Calculated properties

Formula	Space group	Method	Range-separation parameter [Å⁻¹]
HfLuBa2HO5	Pmc21	a fit to the RPA's screening (on r2SCAN's bands)	1.39
AlBa3HO4	Pnma	a fit to the RPA's screening (on r2SCAN's bands)	1.33
CaBaLiKH6	F-43m	a fit to the RPA's screening (on r2SCAN's bands)	1.19
Ga2ScLuSrOS6	P312	a fit to the RPA's screening (on r2SCAN's bands)	1.24